Ni8Zr7Ti in I4/mmm by EAM (force field) → bulk modulus 131 GPa
Ni3Cu in P4/mmm, Ag substituting for Cu, 1 in 8 by LDA → density of states within about 0.4 eV of the Fermi level 1.341 states/eV per atom, spin polarisation near the Fermi level -51.05 %, net spin moment of the cell 12.47 μB, largest spin moment on one atom 0.576 μB
CaBiO2Cl in #11, (010) face, film thickness 4.1 Å by r²SCAN → ionization energy 6.35 eV
InGa2Al3As6 in #146, P_As center (site 2 of 4), 1 in every 24 substituted by DD-RSH-CAM+SOC → theoretical widest gap near the Fermi level 1.681 eV, theoretical gap between filled and empty levels 1.681 eV
MnSn2SbO8 in #65, V_Sn^{0} center, 24 atoms per supercell by r²SCAN → density of states within about 0.4 eV of the Fermi level 0.275 states/eV per atom, spin polarisation near the Fermi level 64.91 %, net spin moment of the cell 4.002 μB, largest spin moment on one atom 2.566 μB
TaSiP in #129, (100) face, film thickness 6.8 Å by mBEEF (remark: doubtful: it includes the strain energy of another functional's geometry) → surface energy 2.04 J/m²
LuPd2Si in Pnma by r2SCAN+D3(BJ)-ATM → density of states within about 0.4 eV of the Fermi level 0.354 states/eV per atom
ScCuOS in #129, (101) face, film thickness 16.5 Å by GGA-PBEsol → surface energy 0.51 J/m²
Ta5Ti2C7 in #166, Si_C center (site 1 of 4), 4.76% Si doping by HSEsol → density of states within about 0.4 eV of the Fermi level 0.237 states/eV per atom
SrInClBr2 in #11, (010) face, film thickness 7.1 Å by TASK → electron affinity 0.98 eV
Rh5Co in P-3m1, (10-10) surface, 6.9 Å film by HSE → magnetic moment 1.48 μB per atom
Sc2Pd2Sn in #127 by GGA-PBEsol → volume 18.5 Å³ per atom
Y2RhAl4Ge2 in #139, (100) face, film thickness 6.2 Å by HISS → theoretical band gap 0.00 eV
GaAl6P4As3 in #160 by HSE → theoretical widest gap near the Fermi level 2.035 eV, theoretical gap between filled and empty levels 2.035 eV
cesium hexachloroselenate (Cs2SeCl6) in #225, V_Se^{0} center, relative to the pure elements, supercell of 36 atoms by vdW-DF2 (remark: doubtful: it includes the strain energy of another functional's geometry) → formation energy 4.60 eV
Sc6In2N in #225, (111) face, film thickness 15.4 Å by r²SCAN → work function 3.91 eV
orthorhombic strontium stannate in #62, In_Sn center, 25% In doping by DSH → theoretical gap between filled and empty levels 0.000 eV
Y4ScAg5 in #123 by HSE → density of states within about 0.2 eV of the Fermi level 0.520 states/eV per atom
Ta3In in #123, (110) face, film thickness 7.2 Å by LDA → work function 4.96 eV
TiWSi in Pnma, (100) surface, 10.0 Å film by LDA → work function 3.05 eV
Sb4ScBi3Se6Te6 in #6 by r2SCAN+D3(BJ) → hole mass (harmonic mean over directions) 0.349 m_e, energy of mixing from Sb2Sc2Se3Te3 and Sb2Bi2Se3Te3 in the R3m structure 8.016 meV/atom
Au4Ag3 in #71, (001) face, film thickness 10.0 Å by GGA-PBEsol → surface energy 1.28 J/m²
Ca2Pt3PdAl4 in P-4m2, neutral Al-on-Pd antisite, 40-atom cell, from the pure elements by HSE (remark: doubtful: it includes the strain energy of another functional's geometry) → formation energy 1.78 eV
Cr3Si-type triniobium aluminide, Ru_Nb center, 1 in every 24 substituted by mBEEF (remark: doubtful: it includes the strain energy of another functional's geometry) → substitution energy -0.94 eV
RbCl2F in #123, (110) face, film thickness 11.2 Å by r²SCAN → surface energy 0.11 J/m²
zinc-blende cadmium selenide in #216 by PET-OMat-S (machine-learned potential) → formation energy -0.63 eV per atom; vs measured: CdSe (P63mc): formation enthalpy = -144.8 kJ/mol
Mg3Y3IrZn2 in P-62m, (10-10) surface, 18.5 Å film by optB88-vdW → density of states within about 0.2 eV of the Fermi level 1.114 states/eV per atom
lithium metasilicate (Li2SiO3) in #36, (110) face, film thickness 14.0 Å by r²SCAN → theoretical smallest direct gap 5.047 eV
Y2PtSi, film, in (001) orientation,, with a thickness of about 7 Å, orientation given in the ordered crystal's own axes by TM → work function 2.57 eV
TiVN in #129 by PBEsol+DMFT → largest lasting moment of a d shell in the paramagnet 0.150 μB, largest instantaneous moment of a d shell 1.853 μB, mass enhancement of the quasiparticles 1.252
Mn2CoZn, film, in (110) orientation,, ~8 Å thick, outermost Zn replaced by Mg by HSE → density of states within about 0.2 eV of the Fermi level 0.284 states/eV per atom, spin polarisation near the Fermi level -0.81 %, largest spin moment on one atom 4.093 μB
H6Cu3NiO6Cl2 in R-3m by PBEsol+DMFT → largest lasting moment of a d shell in the paramagnet 1.836 μB, largest instantaneous moment of a d shell 1.878 μB